Calculated properties

Within r²SCAN, the Cu-Hg-Sn compound Cu4HgSn in No. 12 is found to have a formation energy from the elements of 0.14 eV per atom.
Within PBEsol, magnesium lanthanum nickel antimonide (MgLaNi2Sb2) in No. 164 is found to have a formation energy from the elements of -0.67 eV per atom.